Simulation summary

Compound  Symmetry  System  Functional  Remark  Computed smallest direct gap [eV]
Ru2ZnO6  P42/mnm  (101) face, 8.1 Å thick  HSE12s  doubtful  0.895
CsCaBr3  Cmcm  (100) surface, 8.6 Å film  HSE12s  -  4.562